First-principles data

| Crystal | Method | Valence band lineup (film measured from the substrate) [eV] | Conduction band lineup (film measured from the substrate) [eV] |
|---|---|---|---|
| I-42d CuBSe2(101) on Fd-3m Si(100) | r2SCAN+rVV10 with HSE06 band edges | -0.0408 | 1.19 |